When a Zn atom (bonded to 5 O; 3.85 Å from the defect) at an O vacancy with one H 2.6 Å away (charge -1; as H on metal; the missing O was bonded to 1 Ga and 2 Zn; the metals nearest to the vacant site are Zn at 1.4 Å, Zn at 1.5 Å, Zn at 1.8 Å, Ga at 2.5 Å and Zn at 2.9 Å) in amorphous gallium-zinc oxide (1:5 Ga:Zn) is calculated with r2SCAN meta-GGA (remark: not checked against measurements; a learned potential made the glass; it may ionize in a larger cell; metals trap two of the electrons, and in HSE06 such forms are almost never as stable as charge +1; without the cell's charged background, about 0.2 eV higher per unit of positive charge; with the core hole its sign may differ), the ΔE_B(Zn 1s, initial state) with respect to the pristine-film Zn average is -0.12 eV and the initial-state zinc 1s core-electron binding energy minus that of the same atom without the defect is -0.17 eV.

We ran r2SCAN meta-GGA on a Zn atom (bonded to 5 O; 3.74 Å from the defect) at an O vacancy holding one H (charge -1; as H on metal; the missing O was bonded to 1 Ga and 3 Zn; nearest metals Zn at 1.7 Å, Ga at 1.9 Å, Zn at 1.9 Å, Zn at 2.0 Å and Zn at 3.5 Å) in amorphous gallium-zinc oxide (1:2 Ga:Zn) (remark: not checked against measurements; a learned potential made the glass; it may ionize in a larger cell; metals trap two of the electrons, and in HSE06 such forms are almost never as stable as charge +1; without the cell's charged background, about 0.2 eV higher per unit of positive charge; with the core hole its sign may differ) and found that its ΔE_B(Zn 1s, initial state) with respect to the pristine-film Zn average is 0.02 eV and its initial-state zinc 1s core-electron binding energy minus that of the same atom without the defect is -0.06 eV.

We ran r2SCAN meta-GGA on a Zn atom (bonded to 3 O and 1 H; to 4 O without the defect; 1.67 Å from the defect) at interstitial H (charge -1; as H on metal; nearest metals Zn at 1.6 Å, Zn at 1.7 Å, Ga at 2.8 Å, Ga at 3.3 Å and Zn at 3.4 Å) in amorphous Ga-Zn oxide (Ga:Zn = 1:1) (remark: not checked against measurements; a learned potential made the glass; usually not the lowest form at this charge; includes a lasting rearrangement of the glass; without the cell's charged background, about 0.2 eV higher per unit of positive charge; with the core hole its sign may differ) and found that its ΔE_B(Zn 1s, initial state) with respect to the pristine-film Zn average is 0.79 eV and its initial-state zinc 1s core-electron binding energy minus that of the same atom without the defect is -0.27 eV.

When a Zn atom (bonded to 4 O; 3.71 Å from the defect) at an O vacancy with one H 3.5 Å away (charge -1; as H on metal; the missing O was bonded to 1 In and 3 Zn; the metals nearest to the vacant site are In at 1.6 Å, Zn at 1.9 Å, Zn at 2.6 Å, Zn at 2.6 Å and Zn at 3.0 Å) in amorphous In-Zn oxide (In:Zn = 1:5) is calculated with r2SCAN meta-GGA (remark: not checked against measurements; a learned potential made the glass; metals trap two of the electrons, and in HSE06 such forms are almost never as stable as charge +1; includes a lasting rearrangement of the glass; without the cell's charged background, about 0.2 eV higher per unit of positive charge; with the core hole its sign may differ), the ΔE_B(Zn 1s, initial state) with respect to the pristine-film Zn average is -0.09 eV and the initial-state zinc 1s core-electron binding energy minus that of the same atom without the defect is 0.02 eV.

When a Zn atom (bonded to 4 O; to 5 O without the defect; 2.47 Å from the defect) at an O vacancy holding one H (charge +1; as H on metal; the missing O was bonded to 3 In and 1 Zn; nearest metals In at 2.2 Å, In at 2.5 Å, Zn at 2.5 Å, In at 2.5 Å and In at 3.0 Å) in a-InGaZnO (In:Ga:Zn = 1:3:6) is calculated with r2SCAN meta-GGA (remark: not checked against measurements; a learned potential made the glass; without the cell's charged background, about 0.2 eV higher per unit of positive charge; with the core hole its sign may differ), the ΔE_B(Zn 1s, initial state) with respect to the pristine-film Zn average is 0.48 eV and the initial-state zinc 1s core-electron binding energy minus that of the same atom without the defect is 0.28 eV.

When a Zn atom (bonded to 4 O; 3.66 Å from the defect) at an O vacancy with one H 4.0 Å away (charge -1; as H on metal; the missing O was bonded to 1 In, 1 Ga and 1 Zn; the metals nearest to the vacant site are Ga at 1.4 Å, In at 1.7 Å, Zn at 2.2 Å, Zn at 3.3 Å and In at 3.5 Å) in glassy InGaZnO₄ is calculated with r2SCAN meta-GGA (remark: not checked against measurements; a learned potential made the glass; metals trap two of the electrons, and in HSE06 such forms are almost never as stable as charge +1; without the cell's charged background, about 0.2 eV higher per unit of positive charge; with the core hole its sign may differ), the ΔE_B(Zn 1s, initial state) with respect to the pristine-film Zn average is 0.40 eV and the initial-state zinc 1s core-electron binding energy minus that of the same atom without the defect is 0.13 eV.